Computed values

Calculations on Cs4SeS4 [#215] (+4.5% biaxial strain parallel to (111), zero out-of-plane strain) with PBEsol yield a mean nearest-neighbour distance of 2.886 Å, a min. Cs–1NN distance of 3.466 Å and a first-shell Cs bond distance (max.) of 3.897 Å.